We ran DFT (r2SCAN) on MgCoRuSn in F-43m, No. 216 and found that its electrons per atom (filled shells, Sn 5p) is 3.1 and its band centre from the Fermi level (filled shells, Sn 5p) is -3.88 eV. When YFeGe3 in Cmcm, No. 63 is calculated with DFT (r2SCAN), the electrons per atom (filled shells, Y 4d) is 2.1, the band centre from the Fermi level (filled shells, Y 4d) is -3.79 eV, the electrons per atom (filled shells, Fe 3d) is 6.9, the band centre from the Fermi level (filled shells, Fe 3d) is -2.67 eV, the electrons per atom (filled shells, Ge 4s) is 1.4 and the band centre from the Fermi level (filled shells, Ge 4s) is -9.29 eV. We ran DFT (r2SCAN) on Ba2Ag5Ge3 in P-4m2, No. 115 and found that its electrons per atom (filled shells, Ba 5p) is 6.0, its band centre from the Fermi level (filled shells, Ba 5p) is -13.87 eV, its electrons per atom (filled shells, Ag 4d) is 9.9, its band centre from the Fermi level (filled shells, Ag 4d) is -4.85 eV, its electrons per atom (filled shells, Ge 4s) is 1.6 and its band centre from the Fermi level (filled shells, Ge 4s) is -8.25 eV. We ran r2SCAN+rVV10 on Tl2MnNp2Se6 in C2/m, No. 12 and found that its electrons per atom (filled shells, Np 5f) is 3.9, its band centre from the valence band top (filled shells, Np 5f) is -1.10 eV, its electrons per atom (filled shells, Se 4p) is 4.5 and its band centre from the valence band top (filled shells, Se 4p) is -2.27 eV. When RbLi2AsSe4 in I-42m, No. 121 is calculated with r2SCAN+rVV10, the electrons per atom (filled shells, Rb 4p) is 6.0, the band centre from the valence band top (filled shells, Rb 4p) is -9.76 eV, the electrons per atom (filled shells, As 4s) is 1.5, the band centre from the valence band top (filled shells, As 4s) is -12.16 eV, the electrons per atom (filled shells, As 4p) is 2.8 and the electrons per atom (filled shells, Se 4p) is 4.8. When HfRu2IrB in P4/mmm is calculated with DFT (r2SCAN), the electrons per atom (filled shells, B 2p) is 2.5 and the band centre from the Fermi level (filled shells, B 2p) is -5.14 eV. We ran r2SCAN+rVV10 on C15H20O4S in P-1, No. 2 and found that its electrons per atom (filled shells, C 2p) is 2.9, its band centre from the valence band top (filled shells, C 2p) is -4.42 eV, its electrons per atom (filled shells, H 1s) is 0.7, its band centre from the valence band top (filled shells, H 1s) is -5.21 eV, its electrons per atom (filled shells, O 2p) is 4.8 and its band centre from the valence band top (filled shells, O 2p) is -3.60 eV. We ran DFT (r2SCAN) on MgGa9Al2 in P6/mmm and found that its electrons per atom (filled shells, Ga 4s) is 1.2, its band centre from the Fermi level (filled shells, Ga 4s) is -5.33 eV, its electrons per atom (filled shells, Ga 4p) is 1.9, its band centre from the Fermi level (filled shells, Ga 4p) is -4.27 eV, its electrons per atom (filled shells, Al 3p) is 1.9 and its band centre from the Fermi level (filled shells, Al 3p) is -4.77 eV. When TiMo2Sn in Ama2, No. 40 is calculated with DFT (r2SCAN), the electrons per atom (filled shells, Sn 5p) is 2.9 and the band centre from the Fermi level (filled shells, Sn 5p) is -3.46 eV. When C18H18Bi2Br6S4 in P-1 is calculated with r2SCAN+rVV10, the electrons per atom (filled shells, S 3p) is 4.0, the electrons per atom (filled shells, Br 4p) is 5.4 and the band centre from the valence band top (filled shells, Br 4p) is -2.05 eV. We ran DFT (r2SCAN) on La3YNi8 in R3m and found that its electrons per atom (filled shells, La 5d) is 2.6, its band centre from the Fermi level (filled shells, La 5d) is -2.78 eV, its electrons per atom (filled shells, La 4f) is 0.3, its band centre from the Fermi level (filled shells, La 4f) is -1.91 eV, its electrons per atom (filled shells, Y 4d) is 2.2 and its band centre from the Fermi level (filled shells, Y 4d) is -2.72 eV. When PbInNpCl6 in P-31c, No. 163 is calculated with r2SCAN+U, the electrons per atom (filled shells, Np 6d) is 1.6, the electrons per atom (filled shells, Np 5f) is 4.2, the band centre from the valence band top (filled shells, Np 5f) is -0.36 eV, the electrons per atom (filled shells, Cl 3p) is 5.4 and the band centre from the valence band top (filled shells, Cl 3p) is -3.26 eV. We ran DFT (r2SCAN) on Sc2Ag2Ga3 in Cmcm, No. 63 and found that its electrons per atom (filled shells, Ga 4p) is 2.6 and its band centre from the Fermi level (filled shells, Ga 4p) is -2.75 eV. We ran DFT (r2SCAN) on Y3IrSn in Cmcm, No. 63 and found that its electrons per atom (filled shells, Sn 5p) is 3.2 and its band centre from the Fermi level (filled shells, Sn 5p) is -2.07 eV. When ordered Na0.5Li0.5InI2 in P2/m, No. 10 is calculated with r2SCAN+rVV10, the electrons per atom (filled shells, In 5s) is 1.9, the band centre from the valence band top (filled shells, In 5s) is -3.26 eV, the electrons per atom (filled shells, In 5p) is 1.0, the electrons per atom (filled shells, I 5p) is 5.4 and the band centre from the valence band top (filled shells, I 5p) is -2.58 eV. We ran DFT (r2SCAN) on ScAuSb2 in Cm and found that its electrons per atom (filled shells, Sc 3d) is 1.9, its band centre from the Fermi level (filled shells, Sc 3d) is -2.06 eV, its electrons per atom (filled shells, Au 5d) is 9.6, its band centre from the Fermi level (filled shells, Au 5d) is -4.91 eV, its electrons per atom (filled shells, Sb 5s) is 1.7 and its band centre from the Fermi level (filled shells, Sb 5s) is -9.32 eV. When Li3W(PO4)2 in C2/m is calculated with r2SCAN+U, the electrons per atom (filled shells, W 5d) is 4.0, the band centre from the valence band top (filled shells, W 5d) is -2.51 eV, the electrons per atom (filled shells, P 3p) is 1.1, the band centre from the valence band top (filled shells, P 3p) is -6.76 eV, the electrons per atom (filled shells, O 2p) is 5.1 and the band centre from the valence band top (filled shells, O 2p) is -4.49 eV. When V4GaGeN2 in P-6m2, No. 187 is calculated with DFT (r2SCAN), the electrons per atom (filled shells, Ge 4s) is 1.5, the band centre from the Fermi level (filled shells, Ge 4s) is -9.20 eV, the electrons per atom (filled shells, Ge 4p) is 2.9, the band centre from the Fermi level (filled shells, Ge 4p) is -3.94 eV, the electrons per atom (filled shells, N 2p) is 4.1 and the band centre from the Fermi level (filled shells, N 2p) is -6.40 eV. We ran r2SCAN+rVV10 on C14H14O3S in P-1, No. 2 and found that its electrons per atom (filled shells, C 2p) is 2.8, its band centre from the valence band top (filled shells, C 2p) is -4.62 eV, its electrons per atom (filled shells, H 1s) is 0.7, its band centre from the valence band top (filled shells, H 1s) is -5.27 eV, its electrons per atom (filled shells, O 2p) is 4.7 and its band centre from the valence band top (filled shells, O 2p) is -3.43 eV. We ran DFT (r2SCAN) on Y3CoAl in C2/m and found that its electrons per atom (filled shells, Y 4d) is 2.0, its band centre from the Fermi level (filled shells, Y 4d) is -1.46 eV, its electrons per atom (filled shells, Co 3d) is 7.9, its band centre from the Fermi level (filled shells, Co 3d) is -1.83 eV, its electrons per atom (filled shells, Al 3p) is 2.5 and its band centre from the Fermi level (filled shells, Al 3p) is -1.70 eV. When Ag2P3O9 in P63/mcm is calculated with DFT (r2SCAN), the electrons per atom (filled shells, Ag 4d) is 9.6, the band centre from the Fermi level (filled shells, Ag 4d) is -1.81 eV, the electrons per atom (filled shells, P 3p) is 1.1, the band centre from the Fermi level (filled shells, P 3p) is -7.04 eV, the electrons per atom (filled shells, O 2p) is 5.0 and the band centre from the Fermi level (filled shells, O 2p) is -4.30 eV. We ran r2SCAN+rVV10 on C24H24CuN6O8S2 in P-1 and found that its electrons per atom (filled shells, N 2p) is 3.4, its band centre from the valence band top (filled shells, N 2p) is -5.32 eV, its electrons per atom (filled shells, H 1s) is 0.6, its band centre from the valence band top (filled shells, H 1s) is -6.64 eV, its electrons per atom (filled shells, Cu 3d) is 9.3 and its band centre from the valence band top (filled shells, Cu 3d) is -2.20 eV. When Li2Pb9(P4O13)2(P2O7)2 in P-1 is calculated with DFT (r2SCAN), the electrons per atom (filled shells, Pb 6s) is 1.9, the band centre from the valence band top (filled shells, Pb 6s) is -4.83 eV, the electrons per atom (filled shells, Pb 6p) is 0.8, the band centre from the valence band top (filled shells, Pb 6p) is -3.58 eV, the electrons per atom (filled shells, P 3p) is 1.1 and the band centre from the valence band top (filled shells, P 3p) is -5.57 eV. When Ti7In3 in C2/m, No. 12 is calculated with DFT (r2SCAN), the electrons per atom (filled shells, Ti 3d) is 2.9, the band centre from the Fermi level (filled shells, Ti 3d) is -1.25 eV, the electrons per atom (filled shells, In 5s) is 1.2, the band centre from the Fermi level (filled shells, In 5s) is -6.35 eV, the electrons per atom (filled shells, In 5p) is 2.6 and the band centre from the Fermi level (filled shells, In 5p) is -2.69 eV. When SrSnSi3O9 in P-6c2 is calculated with DFT (r2SCAN), the electrons per atom (filled shells, Sn 5s) is 0.6, the band centre from the valence band top (filled shells, Sn 5s) is -6.95 eV, the electrons per atom (filled shells, Sn 5p) is 0.9, the band centre from the valence band top (filled shells, Sn 5p) is -4.28 eV, the electrons per atom (filled shells, Si 3p) is 0.9 and the band centre from the valence band top (filled shells, Si 3p) is -4.29 eV. We ran DFT (r2SCAN) on Zr4NiBi2 in I4/mcm and found that its electrons per atom (filled shells, Bi 6p) is 3.6 and its band centre from the Fermi level (filled shells, Bi 6p) is -2.89 eV. When TmH2 in Fm-3m is calculated with DFT (r2SCAN), the electrons per atom (filled shells, Tm 5d) is 2.2, the band centre from the Fermi level (filled shells, Tm 5d) is -3.40 eV, the electrons per atom (filled shells, H 1s) is 1.1 and the band centre from the Fermi level (filled shells, H 1s) is -5.38 eV. When Rb2CeThS4 in P2/m, No. 10 is calculated with r2SCAN+rVV10, the electrons per atom (filled shells, Th 5f) is 0.5, the band centre from the Fermi level (filled shells, Th 5f) is -3.71 eV, the electrons per atom (filled shells, S 3p) is 4.8 and the band centre from the Fermi level (filled shells, S 3p) is -4.24 eV. When V2Mo5Cr in Pbam, No. 55 is calculated with DFT (r2SCAN), the electrons per atom (filled shells, V 3d) is 3.8, the band centre from the Fermi level (filled shells, V 3d) is -1.82 eV, the electrons per atom (filled shells, Mo 4d) is 5.2, the band centre from the Fermi level (filled shells, Mo 4d) is -2.68 eV, the electrons per atom (filled shells, Cr 3d) is 5.1 and the band centre from the Fermi level (filled shells, Cr 3d) is -1.94 eV. We ran r2SCAN+rVV10 on NbSe2Br2 in C2/m and found that its electrons per atom (filled shells, Nb 4d) is 4.0, its electrons per atom (filled shells, Se 4p) is 4.1, its band centre from the valence band top (filled shells, Se 4p) is -3.68 eV, its electrons per atom (filled shells, Br 4p) is 5.3 and its band centre from the valence band top (filled shells, Br 4p) is -3.08 eV. We ran DFT (r2SCAN) on CaAlIO6 in P-31c, No. 163 and found that its electrons per atom (filled shells, Al 3p) is 0.7, its band centre from the valence band top (filled shells, Al 3p) is -3.60 eV, its electrons per atom (filled shells, I 5p) is 1.4, its band centre from the valence band top (filled shells, I 5p) is -5.69 eV, its electrons per atom (filled shells, O 2p) is 5.1 and its band centre from the valence band top (filled shells, O 2p) is -2.01 eV. We ran r2SCAN+rVV10 on BiCl3 in Pnma and found that its electrons per atom (filled shells, Bi 6s) is 2.0, its band centre from the valence band top (filled shells, Bi 6s) is -8.84 eV, its electrons per atom (filled shells, Bi 6p) is 1.8, its electrons per atom (filled shells, Cl 3p) is 5.4 and its band centre from the valence band top (filled shells, Cl 3p) is -1.44 eV.